Hf0.25Zr0.75O2 (Pca2₁) doped with Ce at 3.12% of the cation sublattice, unstressed, one Zr24Hf7CeO64 SQS, uniform polarization inversion, SA-type oxygen displacement across the cation planes, Pbcm structure on the path; LDA (remark: the same calculation in r2SCAN+rVV10 missed its lab check; real films switch at far lower fields); intrinsic coercive field for forward switching, from the steepest slope of the energy path 14.7 MV/cm; intrinsic coercive field from max. dE/dP along the path, backward switching 14.7 MV/cm